Relaxed structures from a DFT study of the gas-phase insertion SiH(CH3)3 + SiCl2 → CH3SiH(CH3)SiCl2CH3

They can include metastable forms and fragments. Learned potentials proposed many of the starting structures.

A free molecule (3 C, 2 Cl, 10 H and 2 Si atoms, singlet), relaxed in ωB97X-D3(BJ):
17
pbc="F F F"
C -1.205 0.543 1.618
H -2.268 0.73 1.836
H -0.878 -0.32 2.22
H -0.631 1.424 1.945
Si -0.945 0.194 -0.204
H -1.308 1.395 -1.012
C -1.92 -1.297 -0.772
H -3.001 -1.146 -0.622
H -1.743 -1.499 -1.839
H -1.615 -2.189 -0.201
Si 1.304 -0.257 -0.559
C 2.533 1.08 -0.186
H 2.345 1.957 -0.826
H 3.558 0.723 -0.369
H 2.451 1.388 0.868
Cl 1.763 -1.889 0.626
Cl 1.559 -0.836 -2.524
